Formula  Symmetry  Case  Functional  Remark  Result
[MoF4(H2O)2]− in water  -  octahedral, quartet  ωB97M-V/SMD//B3LYP-D4 with 12 explicit outer waters  -  Σq_IAO(outer H2O) -0.10 e
an antiparallel bilayer of GaS in AbbA CbbC stacking  -  sites lettered from the bottom, anions in capitals  rev-vdW-DF2 with spin-orbit coupling  not checked against measurements  theoretical bandgap energy 2.02 eV
non-crystalline In-Zn oxide of metal composition In:Zn = 1:1  -  In atom (neighbours O at 2.06, 2.16, 2.27 and 2.36 Å; H at 1.83 and 2.04 Å; nearest metal Zn at 3.38 Å; 1.83 Å from the defect) at an O vacancy holding two H (charge 0; as two H on metals; the missing O was bonded to 4 In; nearest metals In at 2.1 Å, In at 2.1 Å, In at 2.3 Å, In at 2.5 Å and In at 3.5 Å)  r²SCAN  not checked against measurements; a learned potential made the glass; includes a lasting rearrangement of the glass; with the core hole its sign may differ  initial-state contribution to the In 1s binding energy shift from the average over In atoms in the defect-free film 0.23 eV; defect-induced initial-state shift in the In 1s binding energy of the same atom 0.55 eV
the reactant complex of the gas-phase protolysis Ir(acac)(CO)2 + HCOOH → Ir(HCOO)(CO)2 + Hacac  -  singlet; Hacac: acetylacetone (enol), acac: acetylacetonate  r²SCAN-D4//ωB97X-D3(BJ)  not checked against measurements  enthalpy relative to the separated reactants at 298 K -29.6 kJ/mol
amorphous Si3N4 with 4.3×10¹⁴ cm⁻² NH2 and 4.3×10¹⁴ cm⁻² NH  -  reaction N-H* + Ru(EtCp)2 → N-Ru(EtCp)* + EtCpH (Ru(EtCp)2 = bis(ethylcyclopentadienyl)ruthenium) at a full inhibitor layer of butyltrihydroxysilane (bound by Si(nBu)(OH)3 + NH2* → SiC4H11O3* + NH3; 3.4 per nm²), less one molecule per cell,, 1.16 nm² cell, gas at 10 Pa  transition-state theory on rev-vdW-DF2//r²SCAN+rVV10  not checked against measurements; an unconfirmed saddle; its edge-sharing tetrahedra may be unusually reactive; one patch of a glass that a learned potential made; the reference layer relaxed to a lower form; the separated products may be too high; the slab has a lower form; with estimated vibrations  log₁₀ of the net reaction rate per surface site (s⁻¹) at 150 °C, side reactions ignored -29.6; log₁₀ of the net reaction rate per surface site (s⁻¹) at 250 °C, side reactions ignored -24.2; log₁₀ of the net reaction rate per surface site (s⁻¹) at 350 °C, side reactions ignored -20.5
individual Cu adatom on Rh(111) in the presence of 0.25 ML of coadsorbed C  -  -  GGA-PBEsol  the same calculation in r2SCAN+rVV10 missed its lab check on metal adatoms; the added element's arrangement is assumed  adsorption energy relative to the free atom (negative = bound) -3.586 eV
a-InGaZnO4 cooled at a rate of 270 × 10¹² K/s  -  In atom (bonded to 5 O; to 6 O without the defect; 2.37 Å from the defect) at an O vacancy (charge +2; the missing O was bonded to 2 In and 2 Zn; nearest metals In at 2.4 Å, Zn at 2.4 Å, In at 2.4 Å, Zn at 2.5 Å and Zn at 3.2 Å)  HSE06 on r²SCAN geometries  such values missed their lab check, which had only other elements; a learned potential made the glass; the sign means little, as η is near 1  ¹¹⁵In nuclear quadrupole coupling constant (C_Q) 202 MHz
alpha-Al2O3  R-3c  N on O's site, charge -1, no free-carrier scattering, averaged over directions  HSE06 (partly with r²SCAN force constants) + T-matrix and Boltzmann transport  the same calculation in r2SCAN missed its lab check on dopants that give free carriers; the defect's scattering is probably a little low  threshold defect concentration (10% decrease in lattice thermal conductivity κ_lat, 300 K) 3.7e+20 cm^-3
CuAl2  I4/mcm  Cu-Al divacancy  PBEsol + transition-state theory with r²SCAN vibrations  the same calculation in r2SCAN missed its lab check on diffusion in compounds; a lower path may exist  log10 of the defect diffusivity in the basal plane in cm²/s at 300 °C -9.2
clean Cu(111)  -  (cyclopentadienyl)trimethoxohafnium adsorbed, 0.88 nm² cell  r²SCAN+rVV10  -  change in surface dipole moment per simulation cell upon adsorption (positive when its positive end faces outward) 0.59 e Å; Δφ on adsorption -1.21 eV; zero-point energy (ZPE) contribution to the adsorption energy 0.01 eV; ΔS_ads^harm at 250 °C, 1 bar -235 J/(mol K)
antipolar Pbca phase of ZrO2 with Dy substituted on 6.25% of the cation sites and 1.56% of the O sites vacant for charge compensation  -  stress-free, one quasi-random Zr30Dy2O63 cell  r²SCAN+rVV10  -  CN_eff(Dy) 6.4; mean bond length at Dy sites 2.270 Å; CN_eff(Zr) 6.7; mean bond length at Zr sites 2.147 Å; CN_eff(O) 3.4; mean bond length at O sites 2.150 Å
wurtzite ZnO  P6_3mc  Ga atom occupying a Zn lattice site adjacent to a N atom occupying an O lattice site (Ga_{Zn}–N_{O}), charge 0  r²SCAN  -  average partial charge from Bader analysis of 3 oxygen atoms 2.4 Å away from the defect center -1.29 e; average partial charge from Bader analysis of 3 zinc atoms 2.4 Å away from the defect center 1.22 e; Bader charge on a single Zn atom at 3.0 Å from the defect centre 1.28 e; Bader charge on a single O atom at 3.1 Å from the defect centre -1.27 e; average partial charge from Bader analysis of 4 zinc atoms 3.4 Å away from the defect center 1.27 e; average partial charge from Bader analysis of 2 oxygen atoms 3.4 Å away from the defect center -1.27 e
(Zn, Si)-codoped w-GaN with Zn on 16.7% and Si on 16.7% of cation sites  -  (0001) film at -2% biaxial strain, one quasi-random Ga32Zn8Si8N48 cell  DFT-LDA  not checked against measurements  unit-cell parameter a 3.061 Å; cell parameter c 5.147 Å
the reaction Mo(CH2CHCH2)Cp(CO)2* → Mo(cyclo[CCHCHCHCH])(CH2CHCH2)(CO)2* + H* on Mo(110) precovered with 2.9 CH2CHCH2 per nm²  -  1.75 nm² cell  rev-vdW-DF2  this method missed its lab check on clean surfaces' barriers; the layer rearranges into a higher form than its reference, and a lower one may exist; an adsorbed state may be short-lived; the search may have missed a lower arrangement of the layer  reaction barrier measured from the adsorbed reactant 1.03 eV
MnP-type NiSi (110) twin boundary with Ru in place of Si  -  2.94 solute atoms per nm²  LAK + Landauer transport  the same calculation in r2SCAN missed its lab check on pure metals' clean boundaries; may not be converged  excess specific resistance relative to the clean boundary 0.64 fΩ m²; resistance-area product 1.82 fΩ m²; mean electron reflectivity 52.2 %; G/A (Landauer) 0.2864 ×10¹⁵ S/m²
Si(111) slab with every first-layer Si singly terminated by H  -  O atom (in H2O4Ru; bonded to Ru, and to 2 Si of the surface; one of 2 alike) of reacted RuO4 (split into Ru (on Si), 2 × OH (with H from the slab, on Si) and 2 × O (on Si)), coverage 0.87 per nm²  r²SCAN ΔSCF on r²SCAN+rVV10 geometries  not checked against measurements; other products may be lower  O 1s XPS shift due to initial-state effects, relative to Ru-bound O in RuO4 vapor -1.54 eV